Computed values

monoclinic Ca3TaO6 (space group C2/m, monoclinic) was studied in DFT (PBEsol), where its volume per atom equals 13.5 Å^3/atom.
Within LC-ωPBE, trigonal SnZnSe2 (space group P3m1, trigonal) (at 4 GPa) is found to have a calculated minimum vertical band gap of 4.688 eV.
Within mBJ, monoclinic CdAlInS2Te2 (space group C2, monoclinic) (remark: doubtful) is found to have a m_h* (harmonic average over directions) of 0.533 m_e.
FeCo2Al3 (space group I4/mmm) (I4/mmm order with 67% unlike pairs) was studied in HISS (remark: doubtful: it includes the strain energy of another functional's geometry), where its energy relative to the P4/mmm ordering equals 29.87 meV/atom.
Within HSE06 hybrid DFT, cubic K2SrPbI6 (space group Fm-3m, cubic) is found to have a crystal density of 3.620 g/cm³, a mean nearest-neighbour (NN) spacing of 3.445 Å, a lattice constant a of 12.77 Å and a Sr-site bond length averaged over the 6 nearest neighbours of 3.212 Å.
Within DFT (PBEsol), trigonal Ni2CoCuIn2 (space group P3m1, trigonal) (-1.5% biaxial strain in the (0001) plane) is found to have a (0001) out-of-plane strain of 1.082 %.
TiMnFe4 (space group F-43m) was studied in MS0 (remark: doubtful: it includes the strain energy of another functional's geometry), where its formation energy per atom equals -0.12 eV atom⁻¹.
TiW2CrN4 (space group P3m1) (-1.2% biaxial strain in the (0001) plane) was studied in CHGNet 0.3.0 (machine-learned potential), where its strain energy E_s equals 3.088 meV/atom and its average in-plane stress (tensile positive) equals -4.442 GPa.
trigonal Sr2In6Sn (space group P-3m1, trigonal) was studied in r2SCAN meta-GGA, where its elastic constant C44 equals 17.28 GPa, its isotropic Poisson ratio (VRH) equals 0.311, its polycrystalline longitudinal elastic wave velocity v_l equals 3.205 km s⁻¹, its transverse elastic wave velocity in the polycrystal equals 1.677 km s⁻¹ and its θ_D^el equals 182.4 K.
Within r2SCAN meta-GGA, tetragonal LiAlSe2 (space group I-42d, tetragonal) is found to have a m_h* (harmonic average over directions) of 0.589 m_e.
trigonal Zr3S2Se2Te2 (space group P-3m1, trigonal) (-1% biaxial strain in the (0001) plane) was studied in rev-vdW-DF2, where its volume per atom equals 25.5 Å^3/atom.
monoclinic PdS5 (space group C2/m, monoclinic) was studied in HSE06 hybrid DFT, where its calculated VBM–CBM gap equals 0.97 eV.
Within MACE-MPA-0 (machine-learned potential), tetragonal MgLa2C2 (space group I4/mmm, tetragonal) is found to have a formation energy per atom of 0.07 eV atom⁻¹.
tetragonal In2MoO6 (space group I-42m, tetragonal) was studied in LAK, where its calculated minimum vertical band gap equals 2.980 eV.
Within PET-MAD-S 1.6 (machine-learned potential), ilmenite MgSnO3 is found to have a Hill shear modulus of 86.79 GPa, an E_VRH of 220.2 GPa, an elastic constant C11 of 307.1 GPa, an elastic constant C12 of 128.2 GPa, an elastic constant C13 of 80.86 GPa and an elastic constant C33 of 252.1 GPa.
Within MACE-MPA-0 (machine-learned potential), cubic TiIr4Cu (space group F-43m, cubic) is found to have a Hill shear modulus of 60.20 GPa, an E_VRH of 165.7 GPa, an elastic constant C11 of 268.6 GPa, an elastic constant C12 of 200.6 GPa, an elastic constant C44 of 88.21 GPa and an isotropic Poisson ratio (VRH) of 0.376.
Within r2SCAN meta-GGA, trigonal Ta3CrAl2C2 (space group P3m1, trigonal) (+3% biaxial strain in the (0001) plane) is found to have a density of states N(E) averaged over approximately E_F ± 0.2 eV of 0.403 states/eV per atom, a strain energy E_s of 26.11 meV/atom and an average in-plane stress (tensile positive) of 9.462 GPa.
Co3N (space group P6322) (spins ferromagnetic) was studied in r2SCAN meta-GGA, where its magnetization M equals 0.93 μB/atom.
Within DFT (PBEsol), tetragonal Mo2FeGaN (space group P4/mmm, tetragonal) (on the lattice of Cr2FeGaN) is found to have a density of states N(E) averaged over approximately E_F ± 0.2 eV of 0.493 states/eV per atom, a near-E_F spin polarization of -32.17 %, a Hill shear modulus of 201.7 GPa, an E_VRH of 531.8 GPa, an elastic constant C11 of 1139 GPa and an elastic constant C12 of 249.4 GPa.
tetragonal Hf2CoIn (space group P4/mmm, tetragonal) (no spin) was studied in r2SCAN meta-GGA (remark: doubtful: it includes the strain energy of another functional's geometry), where its energy relative to the ferromagnetically initialized state equals 265.5 meV per Co atom.
monoclinic NiAgAl3 (space group Cm, monoclinic) was studied in rev-vdW-DF2 (remark: doubtful: it includes the strain energy of another functional's geometry), where its formation energy per atom equals -0.22 eV atom⁻¹.
Within DFT-LDA, orthorhombic MgZnO2 (space group Pna21, orthorhombic) is found to have a formation energy per atom of -2.19 eV atom⁻¹.
monoclinic Sc2PdSi2 (space group C2/m, monoclinic) (+2.4% uniaxial strain along [001]) was studied in HSE06 hybrid DFT, where its volume per atom equals 17.4 Å^3/atom.
Within HSE06 hybrid DFT, orthorhombic LiSbS2 (space group Pnma, orthorhombic) (at 3 GPa) is found to have a calculated VBM–CBM gap of 2.44 eV.